{"compound": "CsCl-type RuAl Σ3 (111)[11̄0] symmetric tilt boundary with Co replacing Ru", "system": "with 1.62 solute atoms per square nanometre", "method": "PBEsol + Landauer transport", "remark": "the same calculation in r2SCAN missed its lab check on pure metals' clean boundaries; the functionals differ widely on the added resistance; what a magnetic solute adds depends strongly on the functional; the functionals differ on the solute's moment; may not be converged; its magnetic state is unsure", "change in specific resistance relative to the clean grain boundary [fΩ m²]": -0.17, "RA product [fΩ m²]": 1.33, "mean electron reflection probability [%]": 64.7, "Landauer conductance per unit area [×10¹⁵ S/m²]": 0.4880}
{"compound": "Al at the Σ13 (320)[001] symmetric tilt grain boundary in fcc Cu", "system": "substituting for Cu, 4.34 solute atoms per nm²", "method": "r2SCAN + Landauer transport", "remark": "this method missed its lab check on pure metals' clean boundaries; may not be converged", "change in specific resistance relative to the clean grain boundary [fΩ m²]": 0.053, "RA product [fΩ m²]": 0.170, "mean electron reflection probability [%]": 16.5, "Landauer conductance per unit area [×10¹⁵ S/m²]": 0.9721}
{"compound": "Co-doped (112̄2)[11̄00] symmetric tilt grain boundary in hcp Ru", "system": "substitutional at Ru site, 1.06 solute atoms/nm²", "method": "PBEsol + Landauer transport", "remark": "the same calculation in r2SCAN missed its lab check on pure metals' clean boundaries; what a magnetic solute adds depends strongly on the functional; the functionals differ on the solute's moment; may not be converged; its magnetic state is unsure", "change in specific resistance relative to the clean grain boundary [fΩ m²]": 0.015, "RA product [fΩ m²]": 0.409, "mean electron reflection probability [%]": 40.6, "Landauer conductance per unit area [×10¹⁵ S/m²]": 0.9933}
{"compound": "Cl-decorated Σ5 (310)[001] symmetric tilt grain boundary in bcc Mo", "system": "substitutional at Mo site, 6.37 solute atoms/nm²", "method": "r2SCAN + Landauer transport", "remark": "this method missed its lab check on pure metals' clean boundaries; the solute changed the boundary's structure; may not be converged", "change in specific resistance relative to the clean grain boundary [fΩ m²]": 0.76, "RA product [fΩ m²]": 1.43, "mean electron reflection probability [%]": 63.7, "Landauer conductance per unit area [×10¹⁵ S/m²]": 0.4458}
{"compound": "θ-CuAl₂ (101)[010] STGB containing Si substituted for Al", "system": "with 1.08 solute atoms per square nanometre", "method": "PBEsol + Landauer transport", "remark": "the same calculation in r2SCAN missed its lab check on pure metals' clean boundaries; a lower structure of the clean boundary exists; may not be converged", "change in specific resistance relative to the clean grain boundary [fΩ m²]": 0.029, "RA product [fΩ m²]": 0.666, "mean electron reflection probability [%]": 40.2, "Landauer conductance per unit area [×10¹⁵ S/m²]": 0.6041}
{"compound": "S at the Σ3 (112)[1-10] symmetric tilt grain boundary in fcc Rh", "system": "interstitial, 1.41 solute atoms per nm²", "method": "LAK + Landauer transport", "remark": "the same calculation in r2SCAN missed its lab check on pure metals' clean boundaries; may not be converged", "change in specific resistance relative to the clean grain boundary [fΩ m²]": 0.002, "RA product [fΩ m²]": 0.349, "mean electron reflection probability [%]": 44.9, "Landauer conductance per unit area [×10¹⁵ S/m²]": 1.287}
{"compound": "Si solute at the Ir Σ5(210)[001] STGB (fcc)", "system": "substitutional at Ir site, 3.03 solute atoms/nm²", "method": "LAK + Landauer transport", "remark": "the same calculation in r2SCAN missed its lab check on pure metals' clean boundaries; may not be converged", "change in specific resistance relative to the clean grain boundary [fΩ m²]": 0.301, "RA product [fΩ m²]": 0.786, "mean electron reflection probability [%]": 61.3, "Landauer conductance per unit area [×10¹⁵ S/m²]": 0.7804}
{"compound": "CsCl-type NiAl Σ3 (112)[11̄0] symmetric tilt boundary with Ag replacing Al", "system": "with 2.49 solute atoms per square nanometre", "method": "r2SCAN + Landauer transport", "remark": "this method missed its lab check on pure metals' clean boundaries; may not be converged", "change in specific resistance relative to the clean grain boundary [fΩ m²]": 0.043, "RA product [fΩ m²]": 0.334, "mean electron reflection probability [%]": 25.9, "Landauer conductance per unit area [×10¹⁵ S/m²]": 0.7758}